First-principles data

Crystal; Case; Theory; Remark; Result
amorphous In-Ga-O with In:Ga = 2:1; "O atom (bonded to 3 In and 1 Ga; 3.55 Å from the defect) at an O vacancy holding one H (charge -1; as H on metal; the missing O was bonded to 4 In; nearest metals In at 2.0 Å, In at 2.2 Å, In at 2.4 Å, In at 2.6 Å and Ga at 3.4 Å)"; DFT-r2SCAN; "not checked against measurements; a learned potential made the glass; it may ionize in a larger cell; metals trap two of the electrons, and in HSE06 such forms are almost never as stable as charge +1; includes a lasting rearrangement of the glass; without the cell's charged background, about 0.2 eV higher per unit of positive charge; with the core hole its sign may differ"; "initial-state ΔBE(O 1s) vs. the O mean in the defect-free film 0.80 eV; O 1s binding energy shift without final-state effects, relative to the same atom in the absence of the defect 0.32 eV"
melt-quenched amorphous InGaZnO4 (quench rate 3 K/ps); "O atom (bonded to 2 In and 2 Zn; 2.62 Å from the defect) at an O vacancy holding one H (charge -1; as H on metal; the missing O was bonded to 2 In and 2 Zn; nearest metals In at 1.7 Å, Zn at 1.9 Å, In at 2.1 Å, Zn at 2.4 Å and Ga at 3.4 Å)"; DFT-r2SCAN; "not checked against measurements; a learned potential made the glass; it may ionize in a larger cell; metals trap two of the electrons, and in HSE06 such forms are almost never as stable as charge +1; without the cell's charged background, about 0.2 eV higher per unit of positive charge; with the core hole its sign may differ"; "initial-state ΔBE(O 1s) vs. the O mean in the defect-free film 0.18 eV; O 1s binding energy shift without final-state effects, relative to the same atom in the absence of the defect 0.10 eV"
a-InGaZnO (In:Ga:Zn = 1:3:6); O atom (neighbours Zn at 1.92 Å (which has 4 O), Ga at 1.94 Å (5 O), Zn at 1.96 Å (4 O), Zn at 2.09 Å (4 O)), quenched, defect-free, sample ID 7; DFT-r2SCAN; "not checked against measurements; a learned potential made the glass"; initial-state ΔBE(O 1s) vs. the O mean in the defect-free film -0.50 eV
amorphous In-Zn-O with In:Zn = 2:1; "O atom (bonded to 3 In and 1 Zn; 2.94 Å from the defect) at an O vacancy (charge 0; the missing O was bonded to 3 In and 1 Zn; nearest metals In at 2.0 Å, In at 2.1 Å, In at 2.5 Å, Zn at 2.8 Å and In at 3.0 Å)"; DFT-r2SCAN; "not checked against measurements; a learned potential made the glass; it may ionize in a larger cell; with the core hole its sign may differ"; "initial-state ΔBE(O 1s) vs. the O mean in the defect-free film 0.22 eV; O 1s binding energy shift without final-state effects, relative to the same atom in the absence of the defect 0.04 eV"
amorphous Ga-Zn oxide (Ga:Zn = 2:1); "O atom (bonded to 2 Ga and 2 Zn; 3.74 Å from the defect) at an O vacancy holding one H (charge +1; as H on metal; the missing O was bonded to 2 Ga and 1 Zn; nearest metals Ga at 1.7 Å, Zn at 1.8 Å, Ga at 3.0 Å, Zn at 3.3 Å and Ga at 3.5 Å)"; DFT-r2SCAN; "not checked against measurements; a learned potential made the glass; without the cell's charged background, about 0.2 eV higher per unit of positive charge; with the core hole its sign may differ"; "initial-state ΔBE(O 1s) vs. the O mean in the defect-free film -0.21 eV; O 1s binding energy shift without final-state effects, relative to the same atom in the absence of the defect -0.03 eV"
a-InGaZnO (In:Ga:Zn = 2:3:1); "O atom (bonded to 2 Ga; to 3 Ga without the defect; 3.03 Å from the defect) at interstitial H (charge -1; as H on metal; nearest metals Ga at 1.5 Å, Ga at 2.4 Å, Ga at 2.8 Å, Ga at 3.1 Å and Ga at 3.3 Å)"; DFT-r2SCAN; "not checked against measurements; a learned potential made the glass; usually not the lowest form at this charge; includes a lasting rearrangement of the glass; without the cell's charged background, about 0.2 eV higher per unit of positive charge; with the core hole its sign may differ"; "initial-state ΔBE(O 1s) vs. the O mean in the defect-free film -0.43 eV; O 1s binding energy shift without final-state effects, relative to the same atom in the absence of the defect -0.64 eV"
amorphous In-Ga-Zn oxide (In:Ga:Zn = 1:4:1); "O atom (bonded to 1 In and 2 Ga; 3.73 Å from the defect) at interstitial H (charge +1; as a hydroxyl; nearest metals Ga at 2.4 Å, Zn at 2.5 Å, In at 2.6 Å, In at 2.8 Å and Zn at 3.4 Å)"; DFT-r2SCAN; "not checked against measurements; a learned potential made the glass; without the cell's charged background, about 0.2 eV higher per unit of positive charge; with the core hole its sign may differ"; "initial-state ΔBE(O 1s) vs. the O mean in the defect-free film 0.26 eV; O 1s binding energy shift without final-state effects, relative to the same atom in the absence of the defect 0.14 eV"
amorphous In-Ga-O with In:Ga = 1:5; "O atom (bonded to 1 In and 2 Ga; 2.78 Å from the defect) at an O vacancy (charge 0; the missing O was bonded to 3 Ga; nearest metals Ga at 1.9 Å, Ga at 2.2 Å, Ga at 2.4 Å, Ga at 2.6 Å and Ga at 3.9 Å)"; DFT-r2SCAN; "not checked against measurements; a learned potential made the glass; with the core hole its sign may differ"; "initial-state ΔBE(O 1s) vs. the O mean in the defect-free film -0.16 eV; O 1s binding energy shift without final-state effects, relative to the same atom in the absence of the defect -0.06 eV"
amorphous In-Ga-Zn oxide (In:Ga:Zn = 3:2:1); "O atom (bonded to 2 In and 1 Ga; to 2 In and 2 Ga without the defect; 3.78 Å from the defect) at an O vacancy holding one H (charge -1; as H on metal; the missing O was bonded to 1 In, 2 Ga and 1 Zn; nearest metals Ga at 1.8 Å, Ga at 2.2 Å, In at 2.5 Å, Ga at 3.0 Å and Zn at 3.2 Å)"; DFT-r2SCAN; "not checked against measurements; a learned potential made the glass; it may ionize in a larger cell; metals trap two of the electrons, and in HSE06 such forms are almost never as stable as charge +1; includes a lasting rearrangement of the glass; without the cell's charged background, about 0.2 eV higher per unit of positive charge; with the core hole its sign may differ"; "initial-state ΔBE(O 1s) vs. the O mean in the defect-free film 0.01 eV; O 1s binding energy shift without final-state effects, relative to the same atom in the absence of the defect -0.11 eV"
am-Ga2O3; "O atom (bonded to 3 Ga; 3.59 Å from the defect) (the higher in shift of 2 such) at interstitial H (charge -1; as a hydroxyl; nearest metals Ga at 2.4 Å, Ga at 2.5 Å, Ga at 2.7 Å, Ga at 2.9 Å and Ga at 3.2 Å)"; DFT-r2SCAN; "not checked against measurements; a learned potential made the glass; metals trap two of the electrons; includes a lasting rearrangement of the glass; without the cell's charged background, about 0.2 eV higher per unit of positive charge; with the core hole its sign may differ"; "initial-state ΔBE(O 1s) vs. the O mean in the defect-free film 0.17 eV; O 1s binding energy shift without final-state effects, relative to the same atom in the absence of the defect 0.13 eV"
amorphous In-Ga-Zn oxide (In:Ga:Zn = 5:1:3); "O atom (bonded to 2 In and 2 Zn; to 2 In and 1 Zn without the defect; 2.53 Å from the defect) at an O vacancy holding one H (charge -1; as H on metal; the missing O was bonded to 2 In and 2 Zn; nearest metals In at 1.7 Å, In at 2.0 Å, Zn at 2.3 Å, Zn at 2.9 Å and Ga at 3.6 Å)"; DFT-r2SCAN; "not checked against measurements; a learned potential made the glass; it may ionize in a larger cell; metals trap two of the electrons, and in HSE06 such forms are almost never as stable as charge +1; without the cell's charged background, about 0.2 eV higher per unit of positive charge; with the core hole its sign may differ"; "initial-state ΔBE(O 1s) vs. the O mean in the defect-free film -0.14 eV; O 1s binding energy shift without final-state effects, relative to the same atom in the absence of the defect -0.10 eV"
amorphous In-Ga-O with In:Ga = 3:1; "O atom (bonded to 4 In; 3.31 Å from the defect) at an O vacancy holding two H (charge 0; as two H on metals; the missing O was bonded to 3 In and 1 Ga; nearest metals Ga at 2.1 Å, In at 2.2 Å, In at 2.2 Å, In at 2.3 Å and In at 3.6 Å)"; DFT-r2SCAN; "not checked against measurements; a learned potential made the glass; with the core hole its sign may differ"; "initial-state ΔBE(O 1s) vs. the O mean in the defect-free film -0.19 eV; O 1s binding energy shift without final-state effects, relative to the same atom in the absence of the defect 0.00 eV"